DFT results

crystal, symmetry, system, method, vacuum work function [eV]
Y₂Hf₄Ga₃N₃ (yttrium hafnium gallium nitride), Cmcm, (310) face, r2SCAN, 3.7
(001) intermetallic Li₂CuAl surface, Pmmm, -, PBEsol, 3.0
(111) intermetallic MgAl₃ surface, Pm3̄m, -, r2SCAN, 3.9
WRu2Ir, Ama2, (010) surface, r2SCAN, 5.0
(101̄) Zr₂Hf₂N₅H surface, C2, -, PBEsol, 2.6
RhIrP (rhodium iridium phosphide), F4̄3m, (210) face, r2SCAN, 5.1
Ta3Au, R-3m, (02-21) surface, r2SCAN, 4.6
(111) intermetallic CoCu₁₂ surface, Im3̄, -, PBEsol, 4.7